GGA-PBEsol run on Sc6InGaAl4N12 (space group Cm) finished: calculated lowest direct bandgap = 2.423 eV